Simulation summary

ωB97M-V/SMD//B3LYP-D4 run on wet chemical oxidation of the Si-Si bond of Si(OH)3-SiH3 (Si cluster model) with aqueous H2O2, stepwise oxidative pathway, 1 M etchant, 4 added explicit waters (remark: this method missed its lab check; in ωB97M-V/SMD it lies below a neighboring minimum, so is no barrier from that side) finished: Gibbs energy of the first transition state relative to the separated reactants (Si-O forms and H transfer, 25 °C) = 68.4 kJ/mol
ωB97M-V/C-PCM//B3LYP-D4 run on aqueous-phase F⁻ attack that cleaves the Si–N bond of the SiN_x model cluster SiF3-N(SiH3)2, 3 additional explicit H₂O, etchant at 1 mol L⁻¹, associative reaction path (remark: this method missed its lab check; no saddle was found, so a constrained structure stands in for it; in ωB97M-V/SMD it lies below a neighboring minimum, so is no barrier from that side) finished: Gibbs energy of the first transition state relative to the separated reactants (Si-F forms, 25 °C) = 38.9 kJ/mol
ωB97M-V/C-PCM//B3LYP-D4 run on aqueous-phase Ge–O bond scission by HF + H3O⁺ in the GeO2 model cluster GeF3-OGe(OH)3, microsolvated by 3 additional H2O, c(preassociated etchant) = 1 mol/L, associative path (remark: this method missed its lab check; in ωB97M-V/SMD it lies below a neighboring minimum, so is no barrier from that side) finished: Gibbs energy of the first transition state relative to the separated reactants (Ge-O forms, 25 °C) = 41.0 kJ/mol, Gibbs energy of the third transition state relative to the separated reactants (H transfer, 25 °C) = -34.3 kJ/mol
ωB97M-V/SMD//B3LYP-D4 run on B–O bond cleavage in B(OH)F-OSi(OH)3 (a borosilicate glass cluster model) by H3PO4 in aqueous solution, 3 additional explicit H₂O, etchant at 1 mol L⁻¹, associative reaction path (remark: this method missed its lab check; in ωB97M-V/SMD it lies below a neighboring minimum, so is no barrier from that side) finished: Gibbs energy of the first transition state relative to the separated reactants (B-O forms and 2 H transfers, 25 °C) = 24.6 kJ/mol
ωB97M-V/C-PCM//B3LYP-D4 run on the aqueous cleavage of the Ge-Si bond of GeH2(SiH3)-SiH3 (a cluster model of SiGe) by water (helped by ethylenediamine), 3 further explicit waters, etchant at 1 mol/L, direct path with no adduct (remark: this method missed its lab check; no saddle was found, so a constrained structure stands in for it) finished: Gibbs energy of the first transition state relative to the separated reactants (Ge-O forms and Ge-Si breaks, 25 °C) = 149.7 kJ/mol
ωB97M-V/C-PCM//B3LYP-D4 run on oxidation by H2O2 in water of the Si–Ge bond in SiGe under native oxide (modeled as a Si(OSiH3)2(GeH3)-GeH3 cluster), stepwise oxidative pathway, 1 M etchant, 3 added explicit waters (remark: this method missed its lab check; in ωB97M-V/SMD it lies below a neighboring minimum, so is no barrier from that side) finished: Gibbs energy of the first transition state relative to the separated reactants (Si-O forms and H transfer, 25 °C) = 71.7 kJ/mol
ωB97M-V/SMD//B3LYP-D4 run on Si-O hydrolysis step in acidic wet etching of SiO2 (modeled by the Si(OH)3-OSi(OH)3 cluster) with aqueous H3O⁺, 1 further explicit water, etchant at 1 mol/L, associative path (remark: this method missed its lab check; in ωB97M-V/SMD it lies below a neighboring minimum, so is no barrier from that side; with so few waters the separated reactants lie too high, so the etchant seems too reactive) finished: Gibbs energy of the first transition state relative to the separated reactants (Si-O forms and H transfer, 25 °C) = 71.2 kJ/mol
ωB97M-V/SMD//B3LYP-D4 run on Ge–Si bond scission in aqueous GeH2(SiH3)-SiH3, a molecular model of SiGe, by H2O with the aid of NH3, adduct-free direct pathway, 1 M etchant, 3 added explicit waters (remark: this method missed its lab check; no saddle was found, so a constrained structure stands in for it) finished: Gibbs energy of the first transition state relative to the separated reactants (Ge-O forms, Ge-Si breaks and H transfer, 25 °C) = 153.9 kJ/mol
r2SCAN-D4/SMD//B3LYP-D4 run on aqueous-phase scission of the Si-C linkage by F⁻ in the SiF3-CH3 cluster representing a low-κ organosilicate dielectric, no further explicit waters, etchant at 1 mol/L, associative path (remark: this method missed its lab check; no saddle was found, so a constrained structure stands in for it; in ωB97M-V/SMD it lies below a neighboring minimum, so is no barrier from that side; with so few waters the separated reactants lie too high, so the etchant seems too reactive) finished: Gibbs energy of the first transition state relative to the separated reactants (Si-F forms, 25 °C) = 13.1 kJ/mol
r2SCAN-D4/SMD//B3LYP-D4 run on the aqueous cleavage of the Si-O bond of SiF3-OSi(OH)3 (a cluster model of SiO2) by H2SO4, 3 further explicit waters, etchant at 1 mol/L, its parts already together, associative path (remark: this method missed its lab check; no saddle was found, so a constrained structure stands in for it) finished: Gibbs energy of the first transition state relative to the separated reactants (Si-O forms, 25 °C) = 34.8 kJ/mol
PBE0-D3(BJ)/SMD//B3LYP-D4 run on aqueous cleavage of the Ge-O bond of Ge(GeH3)3-OH (a cluster model of germanium) by F⁻, 3 additional explicit H₂O, etchant at 1 mol L⁻¹, associative reaction path (remark: this method missed its lab check; no saddle was found, so a constrained structure stands in for it) finished: Gibbs energy of the first transition state relative to the separated reactants (Ge-F forms, 25 °C) = 67.2 kJ/mol
ωB97M-V/C-PCM//B3LYP-D4 run on Ge-Ge bond-breaking step in germanium etching by aqueous F⁻ (cluster model Ge(OH)3-GeH3), 3 additional explicit H₂O, etchant at 1 mol L⁻¹, associative reaction path (remark: this method missed its lab check; in ωB97M-V/SMD it lies below a neighboring minimum, so is no barrier from that side) finished: Gibbs energy of the first transition state relative to the separated reactants (Ge-F forms, 25 °C) = 23.2 kJ/mol
ωB97M-V/SMD//B3LYP-D4 run on HF attack on a SiH2(OH)-SnH3 cluster representing SiGeSn with Si–Sn bond rupture in aqueous medium, 3 additional explicit H₂O, etchant at 1 mol L⁻¹, associative reaction path (remark: this method missed its lab check; in ωB97M-V/SMD it lies below a neighboring minimum, so is no barrier from that side) finished: Gibbs energy of the first transition state relative to the separated reactants (Si-F forms and 2 H transfers, 25 °C) = 52.8 kJ/mol, Gibbs energy of the second transition state relative to the separated reactants (2 H transfers, 25 °C) = 51.0 kJ/mol
ωB97M-V/SMD//B3LYP-D4 run on hydrolysis of the Si–Ge bond in the SiGe cluster model Si(OH)3-GeH3 by H2O in aqueous solution, microsolvated by 3 additional waters, in pure water, associative channel (remark: this method missed its lab check; in ωB97M-V/SMD it lies below a neighboring minimum, so is no barrier from that side) finished: Gibbs energy of the first transition state relative to the separated reactants (Si-O forms, 25 °C) = 53.4 kJ/mol, Gibbs energy of the third transition state relative to the separated reactants (H transfer, 25 °C) = 41.2 kJ/mol
ωB97M-V/SMD//B3LYP-D4 run on Ge–Te bond oxidation in GeH2(OH)-TeGeH3 (GeTe cluster model) by aqueous Br2, stepwise oxidative pathway, 1 M etchant, 3 added explicit waters (remark: this method missed its lab check; in ωB97M-V/SMD it lies below a neighboring minimum, so is no barrier from that side) finished: Gibbs energy of the first transition state relative to the separated reactants (Te-Br forms, 25 °C) = 28.0 kJ/mol
PBE0-D3(BJ)/SMD//B3LYP-D4 run on the aqueous cleavage of the Ge-Ge bond of GeF3-GeH3 (a cluster model of germanium) by HF, 3 further explicit waters, etchant at 1 mol/L, associative path (remark: this method missed its lab check; in ωB97M-V/SMD it lies below a neighboring minimum, so is no barrier from that side) finished: Gibbs energy of the first transition state relative to the separated reactants (Ge-F forms and H transfer, 25 °C) = 28.3 kJ/mol
DLPNO-CCSD(T)/CBS//B3LYP-D4 plus ωB97M-V/SMD solvation run on Si-Si scission by OH⁻(aq) (Si model cluster: SiH(SiH3)F-SiH3), 3 additional explicit H₂O, etchant at 1 mol L⁻¹, associative reaction path (remark: this method missed its lab check; in ωB97M-V/SMD it lies below a neighboring minimum, so is no barrier from that side) finished: Gibbs energy of the first transition state relative to the separated reactants (Si-O forms and 2 H transfers, 25 °C) = 39.2 kJ/mol, Gibbs energy of the third transition state relative to the separated reactants (H transfer, 25 °C) = -2.0 kJ/mol
LC-ωPBE-D3(BJ)/SMD//B3LYP-D4 run on F⁻-mediated splitting of GeF3-SiH3 (SiGe model cluster) at its Ge–Si bond under aqueous conditions, 3 additional explicit H₂O, etchant at 1 mol L⁻¹, associative reaction path (remark: this method missed its lab check; no saddle was found, so a constrained structure stands in for it; in ωB97M-V/SMD it lies below a neighboring minimum, so is no barrier from that side) finished: Gibbs energy of the first transition state relative to the separated reactants (Ge-F forms, 25 °C) = 38.7 kJ/mol
ωB97M-V/SMD//B3LYP-D4 run on OH⁻-mediated Si–Ge bond scission in the SiGe model cluster SiH2F-GeH3 in water, 3 additional explicit H₂O, etchant at 1 mol L⁻¹, associative reaction path (remark: this method missed its lab check; no saddle was found, so a constrained structure stands in for it; in ωB97M-V/SMD it lies below a neighboring minimum, so is no barrier from that side) finished: Gibbs energy of the first transition state relative to the separated reactants (Si-O forms and H transfer, 25 °C) = 30.3 kJ/mol
ωB97M-V/C-PCM//B3LYP-D4 run on the aqueous oxidation of the Si-Sn bond of Si(OH)3-SnH3 (a cluster model of SiGeSn) by H2O2, 3 further explicit waters, etchant at 1 mol/L, multistep oxidation (remark: this method missed its lab check; the vibrations don't confirm a saddle) finished: Gibbs energy of the first transition state relative to the separated reactants (Si-O forms, 25 °C) = 56.8 kJ/mol
PBE0-D3(BJ)/SMD//B3LYP-D4 run on Si–N bond cleavage by HF together with H3O⁺ in the silicon nitride cluster model SiF3-NHSiH3 in aqueous solution, microsolvated by 3 additional H2O, c(preassociated etchant) = 1 mol/L, associative path (remark: this method missed its lab check; the vibrations don't confirm a saddle) finished: Gibbs energy of the first transition state relative to the separated reactants (Si-F forms and H transfer, 25 °C) = 39.4 kJ/mol
PBE0-D3(BJ)/SMD//B3LYP-D4 run on aqueous-phase reaction of GeH3-OH with HF and H3O⁺ that breaks the Ge–O bond, microsolvated by 3 additional H2O, c(preassociated etchant) = 1 mol/L, associative path (remark: this method missed its lab check; in ωB97M-V/SMD it lies below a neighboring minimum, so is no barrier from that side) finished: Gibbs energy of the first transition state relative to the separated reactants (Ge-F forms and H transfer, 25 °C) = 17.9 kJ/mol
DLPNO-CCSD(T)/CBS//B3LYP-D4 plus ωB97M-V/SMD solvation run on the aqueous cleavage of the Si-C bond of SiF3-CH3 (a cluster model of a low-k organosilicate) by acid hydrolysis with H3O⁺, 1 further explicit water, etchant at 1 mol/L, associative path (remark: this method missed its lab check; no saddle was found, so a constrained structure stands in for it; in ωB97M-V/SMD it lies below a neighboring minimum, so is no barrier from that side; with so few waters the separated reactants lie too high, so the etchant seems too reactive) finished: Gibbs energy of the first transition state relative to the separated reactants (Si-O forms, 25 °C) = 71.6 kJ/mol
ωB97M-V/SMD//B3LYP-D4 run on aqueous cleavage of the Si-O bond of SiF3-OSi(CH3)3 (a cluster model of a silylated oxide or low-k film) by acid hydrolysis with H3O⁺, 3 additional explicit H₂O, etchant at 1 mol L⁻¹, associative reaction path (remark: this method missed its lab check; no saddle was found, so a constrained structure stands in for it) finished: Gibbs energy of the first transition state relative to the separated reactants (Si-O forms, 25 °C) = 56.1 kJ/mol